Calculated properties

* Al–O bond cleavage in the Al silicate cluster model [Al(OH)3-OSi(OH)3]⁻ by HF2⁻ in aqueous solution, 3 further explicit waters, etchant at 1 mol/L, a path on which the metal first binds the new group: ωB97M-V/SMD//B3LYP-D4 (remark: this method missed its lab check; continuum solvation is poor at so high a charge; the metal has fewer neighbors than in many solids, so may react far more easily than its film; the metal may hold too few waters; ωB97M-V's barriers on metals are below measured ones; forms with a further bridge, which can be much lower, were left out) gas-phase electronic energy component of the Gibbs free energy of activation at 25 °C 80.0 kJ mol⁻¹, implicit solvation term in ΔG‡ (25 °C) -26.4 kJ mol⁻¹, ΔZPE‡ at 25 °C -7.5 kJ mol⁻¹, thermal enthalpy term in the activation free energy at 25 °C 1.1 kJ mol⁻¹, entropic component of the activation free energy (−TΔS, 25 °C) -2.9 kJ mol⁻¹
* cubic NiSi2 in Fm-3m, slip along [100] on the (001) plane, between atomic planes 1.39 Å apart, under 2% compressive biaxial strain in the plane: RPBE on r2SCAN geometries (remark: not checked against measurements) unstable stacking-fault energy, relaxed only along the normal 1492 mJ/m²
* clean Si(001)-2x1, reaction Si3H8(g) → SiH(SiH3)2* + H* (dissociative adsorption) at neighbouring atoms of two dimers in one row (bare Ge and bare Ge), 2.36 nm² cell: HSE06-D3(BJ)//r2SCAN+rVV10 (remark: not checked against measurements; a state with two lone dangling bonds may have a lower, spin-polarized form) reaction energy relative to the separated reactants -2.12 eV
* H-terminated Si(100)-(2×1) (one H per dimer atom), C atom (in C13H17HfO; bonded to 3 H and C; 6.1 Å above the adsorbate-free surface's top heavy atom) of the adsorbed product of the step Si-H* + Hf(MeCp)2Me(OMe) → Si-Hf(MeCp)2(OMe)* + CH4, coverage 0.85 per nm²: r2SCAN ΔSCF on r2SCAN+rVV10 geometries (remark: its lab check passed, but had no case like this; the product may have lower forms) C 1s XPS binding energy referred to the vacuum level of the surface before adsorption and calibrated to a single measured peak 290.71 eV
* gas-phase adduct of RuCl2(CO)2 with Si2H6 preceding oxidative addition to form Ru(SiH3)2Cl2(CO)2, singlet: ωB97X-D3(BJ) Si–Si distance (breaking bond) 2.33 Å, Si–Si Mayer bond order (breaking bond) 0.92, Ru–Si bond length (shorter bond formed by the reaction) 2.43 Å, Mayer BO of the shorter Ru-Si bond created by the reaction 0.43, Ru-Si distance, longer of the reaction's new bonds 4.12 Å, bond order from Mayer analysis of the longer Ru–Si bond formed on going from reactants to products 0.00
* reaction of CH3C(O)OOH with SiHF(OH)2 in water to give CH3COOH and SiF(OH)3, undissociated molecules at 1 mol/L in pure water, no explicit solvent: DLPNO-CCSD(T)/CBS//B3LYP-D4 plus ωB97M-V/SMD solvation (remark: checked against only a few measurements) ΔG at 25 °C -457.4 kJ mol⁻¹
* β-phase Si3N4(0001) (areal densities: OH 6.0 nm⁻², NH 6.0 nm⁻²), ordered monolayer of the silanetriol C12H28O3Si (O-H* + R-Si(OH)3 → O-Si(OH)2R* + H2O, R = dodecyl), 4 molecules per nm², 2 per cell: rev-vdW-DF2 (remark: not checked against measurements; the silanes aren't cross-linked) average reaction energy per adsorbate (uncoated surface and gas as reference, negative = favourable) -1.17 eV, area-normalised energy of reaction between the uncoated substrate and the vapour (negative when exothermic) -4.7 eV/nm²
* a free-standing (11-20) film of 6 cation layers cut from wurtzite (P63mc) ZnO, bare: r2SCAN on r2SCAN+rVV10 geometries (remark: not checked against measurements) γ_surf (mean of both faces) 1.2 J/m^2, total energy with respect to the bulk wurtzite structure (space group P63mc) 353.1 meV per cation, vacuum-level difference ΔE_vac between the two sides (absolute value) 0.01 eV
* monoclinic HfO2, Ni substituting for Hf, charge +1, spin 1/2, about C1 symmetry, nucleus: O with 1 Ni at 1.95 Å and 2 Hf at 2.37 to 2.40 Å, with the most spin: hybrid DFT (HSE06) (remark: a lower, rearranged state exists; the ground state is unsure) l = 1 component of the spin population in the atom's PAW sphere 0.734 electrons
* a regular Si-Si bond near the interface of nitrided SiO2 on Si(001), 1.2 Å into the Si from interface 1, total charge +1, reaction: Si-H-Si → Si-Si + H on a nearby anion: HISS (remark: one path at one site in one model; not checked against measurements) forward reaction barrier 2.29 eV, reverse barrier 1.88 eV, reaction energy 0.41 eV
* rutile TiO2 supercell (8 formula units) containing 2 interstitial Li plus 2 Sc substituting for Ti, lowest arrangement found, stress-free, space group C2, the ideal rutile cell's axes a ≤ b, single domain at 0 K and fixed strain: DFT-LDA (remark: the same calculation in r2SCAN+rVV10 missed its lab check; the cell is polar, so this may be a frozen ferroelectric's response; undoped rutile TiO2 comes out much too soft) minimum principal static relative permittivity 25.4, intermediate principal component of the diagonalized static dielectric tensor 59.4, largest principal static dielectric constant 80.3
* SiICH2CHCH2* → CH2CHCH2* + SiI* on Si-terminated RhSi(011) (MnP type, lattice parameters b < a < c): RPBE//rev-vdW-DF2 forward barrier Ea,fwd, referenced to the adsorbed reactant 0.77 eV
* O dangling bond (back-bonded to two Al atoms) with added H near the amorphous Al2O3/monolayer MoS2 interface, 0.9 Å into the amorphous Al2O3 from interface 2: HISS (remark: one site in one model; a lower structure may be missing; not checked against measurements) binding energy (positive if bound) relative to a free H atom (Fermi level at the VBM of monolayer MoS2) 4.91 eV, binding energy (positive if bound) relative to a free H atom (Fermi level at mid-gap of monolayer MoS2) 3.84 eV, binding energy (positive if bound) relative to a free H atom (Fermi level at the CBM of monolayer MoS2) 2.77 eV
* alpha-Al2O3 in R-3c, interstitial O, net spin 2 μB at charge +2 and 1 μB at charge +1: DFT (r2SCAN) (remark: the same atoms are lower as another defect; the spin is unsure; one charge would lose its carrier to a band; such energies were too low in their lab check) vertical transition energy for radiative electron capture, initial charge state +2 6.50 eV, vertical optical ionization energy, hole to the valence band, initial charge state +2 0.65 eV
* clean monoclinic WO3(001), ordered monolayer of the phosphonic acid C2H7O3P (R-PO(OH)2 → RPO3H* + H*, R = ethyl, H* on a surface anion), 1.84 molecules per nm², 1 per cell: rev-vdW-DF2 (remark: protons moved, so the layer isn't quite the equation's product) average number of bonds formed with the substrate 1 per molecule, bond length between the molecule's anchoring O atom and the substrate W 2.13 Å
* non-polar orthorhombic (Pbcn) Hf0.5Zr0.5O2 with Sc on 6.25% of the cation sites and compensating vacancies on 1.56% of the O sites, clamped to the polar phase's (001) plane at -2% biaxial strain, in its own lowest orientation, one quasi-random Hf15Zr15Sc2O63 cell: DFT (PBEsol) (remark: not checked against measurements) energy relative to the polar orthorhombic Pca2_1 film 69.4 meV per formula unit
* breaking of the Si-O bond in a cluster model of SiO2, SiF3-OSi(OH)3, on reaction with H3PO4 in the aqueous phase, 3 further explicit waters, etchant at 1 mol/L, associative path: ωB97M-V/C-PCM//B3LYP-D4 (remark: this method missed its lab check; in ωB97M-V/SMD it lies below a neighboring minimum, so is no barrier from that side) Gibbs energy ΔG of transition state 3 (hydrogen transfer step) with respect to infinitely separated reactants at 25 °C 17.9 kJ mol⁻¹
* monoclinic HfO2(010) between W(110) electrodes, W atom (bonded to 10 W at 2.56 to 3.27 Å; in the electrode's outer plane) in a stack: PBEsol ΔSCF on r2SCAN geometries (remark: atoms' shifts narrowly missed their lab check; one small model of the interface) binding energy of the tungsten 4f7/2 core level from the Fermi energy, calibrated using one experimental line 30.83 eV, W 4f chemical shift from the mean binding energy in the electrode interior -0.26 eV, tungsten 4f binding energy shift excluding final-state screening, measured from the average line inside the electrode -0.11 eV, final-state contribution to the W 4f core-level shift relative to the mean line inside the electrode -0.15 eV
* 4H-SiC in P6_3mc, complex formed by a vacancy on the C sublattice and a H interstitial, in its lowest form at each charge: hybrid DFT (HSE06) (remark: not checked against measurements) relaxation volume at charge +1, Fermi level at the top of the valence band 1.1 Å3, V_rel (q = +1, EF = CBM) 1.5 Å3, gradient of formation energy against tensile biaxial strain, (001) plane, charge +1, p-type limit (EF at VBM) 26 meV/%, rate of change of the formation energy with uniaxial-stress tensile strain along [100], q = +1, Fermi energy at the valence band edge, lowest value over orientations -29 meV/%, max. dE_f/dε over orientations (uniaxial stress ∥ [100], tensile ε > 0, q = +1, EF = E_VBM) 90 meV/%
* Si-Si scission by F⁻(aq) (Si model cluster: Si(SiH3)2(OH)-SiH3), 6 further explicit waters, etchant at 1 mol/L, associative path: B3LYP-D4/C-PCM (remark: this method missed its lab check; rough, as its top isn't a saddle) free energy rise between the two structures that determine the ωB97M-V barrier (25 °C) 80.0 kJ mol⁻¹
* gas-phase dissociation CrO2H(OiPr) → CrO2(OiPr) + H: B2GP-PLYP-D3(BJ)//ωB97X-D3(BJ) (remark: not checked against measurements; the double hybrid and the other functionals disagree; spin-contaminated) BDE(0 K) 4.73 eV
* low-density amorphous InGaZnO4 (5.24 g/cm³), O atom (bonded to 2 Ga and 1 Zn; 2.92 Å from the defect) at an O vacancy (charge 0; the missing O was bonded to 2 In and 1 Ga; nearest metals In at 2.4 Å, In at 2.5 Å, Ga at 3.1 Å, Ga at 3.4 Å and In at 3.5 Å): DFT (r2SCAN) (remark: such values missed their lab check; a learned potential made the glass) C_Q(¹⁷O) 4.46 MHz, quadrupole asymmetry parameter η 0.45
* the reaction CH3N(C)CH2CN(CH3)CH3* + O* → CH3N(C)CH2CN(CH2)CH3* + OH* on Ni(111): rev-vdW-DF2 (remark: this method missed its lab check) reaction barrier referenced to the separately adsorbed reactants 1.42 eV
* the (31-42) twin boundary in hcp Os: r2SCAN + Landauer transport (remark: this method missed its lab check) resistance–area product (RA) 1.39 fΩ m², average probability of electron reflection 63.5 %, area-normalized Landauer conductance 0.4558 ×10¹⁵ S/m²